Computed values

crystal, symmetry, system, theory, remark, result
Al12Fe7, P-1, "(001) face, outermost layer half a layer of Al, subsurface Al and Fe and, on the other side, outermost layer half a layer of Al, subsurface Al, Al and Fe", DFT-r2SCAN, -, average surface energy 1.86 J/m2; azimuthally averaged mean surface stress (tensile > 0) 1.2 N/m
wurtzite zinc telluride, P6_3mc, "substitutional lithium on the zinc site, under the most favorable growth conditions for the defect", r2SCAN+rVV10 with HSE06 band edges, -, charge-state 0 formation energy (EF at the VB maximum) 0.83 eV; charge-state -1 formation energy (EF at the VB maximum) 0.92 eV
NiMg2Na2H6, Pnma, "(100) face, outermost layer 2 H, subsurface Na", DFT-r2SCAN, -, Δz of surface H (positive away from the slab center) -0.04 Å
GaNiZr, P-62m, "neutral zirconium-site vacancy, Zr-rich", DFT-r2SCAN, -, ΔEf without atomic relaxation 3.98 eV; change in total magnetic moment 0.0 μ_B
La3Ba2Si7, P-62m, "(10-10) face, outermost layer Si, subsurface Ba", DFT-r2SCAN, -, surface energy 0.8 J/m2
diamond cubic silicon, Fd-3m, pair made of substitutional germanium and a hydrogen interstitial defect, DFT-HSE06, -, "binding energy (Ge_{Si}× + H_{i}• -> (Ge_{Si}–H_{i})•, positive if bound) 0.00 eV; binding energy (Ge_{Si}× + H_{i}′ -> (Ge_{Si}–H_{i})′, positive if bound) 0.13 eV"
sapphire (alumina), -, pair made of substitutional gallium on the aluminum site and substitutional titanium on the aluminum site, DFT-HSE06, shallow levels aren't counted, most positive stable charge state 1 e; min. stable charge state -3 e
MgBa3GeN4, Pnna, "(011) face, outermost layer half a layer of MgN2, subsurface Ba", DFT-r2SCAN, -, surface energy 1.0 J/m2
RuAsTe, P2_1/c, arsenic-site vacancy, r2SCAN with HSE06 band edges, further charges may be stable, free-to-bound emission linewidth at 300 K (electron capture in charge state 0) 0.23 eV
SnAg2GeS4, Pmn2_1, "germanium-site vacancy, under the most favorable growth conditions for the defect", r2SCAN with HSE06 band edges, -, charge-state +2 formation energy (EF at the VB maximum) 1.58 eV; charge-state +1 formation energy (EF at the VB maximum) 2.14 eV; charge-state 0 formation energy (EF at the VB maximum) 2.71 eV; charge-state -1 formation energy (EF at the VB maximum) 3.76 eV; charge-state -2 formation energy (EF at the VB maximum) 4.34 eV; charge-state -3 formation energy (EF at the VB maximum) 6.11 eV
SnMnBiO6, P4_2nm, "(100) face, outermost layer O, subsurface 2 O, BiMnSn, 2 O, O, O and 2 O, from the bulk band edges", DFT-HSE06, -, EA 6.1 eV
TiO2, I41/amd, "Au migration by the interstitial mechanism, anatase, charge +1", DFT-r2SCAN, -, 3D migration barrier 1.07 eV
ordered BeTe0.6Se0.4, I-4m2, "(100) face, outermost layer Be5Te3Se2, subsurface Be5Te3Se2, from the bulk band edges", DFT-HSE06, -, EA 3.1 eV
InCu2Gd2, P4/mbm, "(110) face, outermost layer half a layer of Gd, subsurface 2 In and, on the other side, outermost layer half a layer of Gd, subsurface Cu", DFT-r2SCAN, -, average surface energy 1.32 J/m2; azimuthally averaged mean surface stress (tensile > 0) 1.0 N/m
Hf7Ca2O16, R-3, "substitutional niobium on the hafnium site, Wyckoff site 3a, x = 0, y = 0, z = 0", DD-RSH-CAM, -, (+1/0) level relative to the valence band maximum 4.55 eV; (+1/0) level's depth below the conduction band minimum 2.56 eV; (-2/-3) level relative to the valence band maximum 6.75 eV; (-2/-3) level's depth below the conduction band minimum 0.35 eV
SrZnCrP2O8, P-1, "(001) face, outermost layer Sr, subsurface O, from the bulk band edges", DFT-HSE06, -, EA 0.4 eV